Calculated properties

Ba5Ru2O11 (space group #15) was studied in r²SCAN, where its mean Bader basin volume (Ba) equals 22.5 Å³, its mean Bader basin volume (Ru) equals 9.8 Å³ and its mean Bader basin volume (O) equals 13.4 Å³.

Within r²SCAN, Ac2AgO4 (space group I4/mmm) is found to have a mean Bader basin volume (Ag) of 17.9 Å³, a mean Bader basin volume (Ac) of 21.2 Å³ and a mean Bader basin volume (O) of 14.0 Å³.